Computed values

Calculations on Li replacing Mg (Li<sub>Mg</sub>) (next to 2 Ag, 9 Mg and 3 Rh) in monoclinic Mg<sub>3</sub>RhAg in C2/c (1 in 18) with GGA-PBEsol yield a N(E) within ~0.4 eV of E<sub>F</sub> of 0.390 states/eV per atom.

Calculations on neutral antisite Ir on the Mg sublattice (Ir<sub>Mg</sub>) in rhombohedral Mg<sub>2</sub>IrCu<sub>3</sub> in R-3m (24-atom cell) with r²SCAN yield a N(E) within ~0.4 eV of E<sub>F</sub> of 0.455 states/eV per atom.

Calculations on Bi replacing S (Bi<sub>S</sub>) in tetragonal germanium(IV) sulfide in P4<sub>2</sub>/nmc (1 in 16) with rVV10 (remark: doubtful) yield a M<sub>tot</sub> per cell of 0.482 Bohr magnetons and a maximum local spin moment of 0.153 Bohr magnetons.

Calculations on orthorhombic NbPtGe in Pnma with r²SCAN yield a ΔE<sub>f</sub> of -0.59 eV/atom.

With r²SCAN, we obtain for the (100) surface of Sr2Pt4Si3 in I-4m2 (4.1 Å film) a WF of 3.70 eV.

Calculations on As replacing Nb (As<sub>Nb</sub>) in ferroelectric LN in R3c (1 in 8) with LDA (remark: doubtful: it includes the strain energy of another functional's geometry) yield a substitutional energy of 5.93 eV.

Calculations on tetragonal Ni<sub>4</sub>In<sub>2</sub>SnBi<sub>5</sub> in P-42m with PET-OMat-S (machine-learned potential) yield a ΔE<sub>f</sub> of 0.00 eV/atom.

Calculations on W replacing Ta (W<sub>Ta</sub>) in AlB2-type tantalum diboride in P6/mmm (1 in 8) with GGA-PBEsol yield a N(E) within ~0.4 eV of E<sub>F</sub> of 0.310 states/eV per atom.

With GGA-PBEsol, we obtain for Se replacing S (Se<sub>S</sub>) (next to 1 Ge) in orthorhombic Ag<sub>2</sub>GeS<sub>3</sub> in Cmc2<sub>1</sub> (1 in 24) a substitutional energy of 0.22 eV.

Calculations on a neutral Ti vacancy (V<sub>Ti</sub>) in tetragonal Ti<sub>2</sub>NbZn in I4/mmm (36-atom cell) with r²SCAN yield an average outward displacement of the defect's nearest neighbors of -0.065 Å and a maximum host-atom displacement Δr<sub>max</sub> of 0.351 Å.

Calculations on a neutral Al vacancy (V<sub>Al</sub>) (site 2 of 3) in monoclinic In<sub>3</sub>Al<sub>3</sub>N<sub>5</sub>P in Cm (36-atom cell) with GGA-PBEsol yield a computed maximum gap around the Fermi energy of 0.824 eV and a computed E<sub>LUMO</sub> − E<sub>HOMO</sub> of 0.000 eV.

With BEEF-vdW, we obtain for Hg replacing Tl (Hg<sub>Tl</sub>) in monoclinic KTlTe<sub>5</sub> in Cm (1 in 4) a substitutional energy of 1.33 eV.

With r2SCAN+SOC, we obtain for a 2D form of monoclinic TaMoS<sub>3</sub>Te in P2/m (2 layers) a WF of 5.86 eV.

With AM05, we obtain for neutral antisite Zn on the Ni sublattice (Zn<sub>Ni</sub>) in tetragonal ScNi<sub>2</sub>Zn in P4/mmm (32-atom cell, from the pure elements) (remark: doubtful: it includes the strain energy of another functional's geometry) a ΔE<sub>f</sub> of 0.53 eV.

With r²SCAN, we obtain for RbK7H2Cl2Br4 in Cm a ΔE<sub>f</sub> of -1.64 eV/atom.

With r²SCAN, we obtain for monoclinic RbAgS<sub>3</sub> in C2/c a volume of 27.2 Å³ per atom.